* fluorine incorporated in place of oxygen in an amorphous InGaZnO4 network quenched at 3 kelvin per picosecond, at an O site originally bonded to In at 2.06 Å, In at 2.09 Å, In at 2.10 Å: DD-PBE0 (remark: a learned potential made the glass; not checked against measurements; one site in one model) transition level below conduction band (+1/-1) 0.08 eV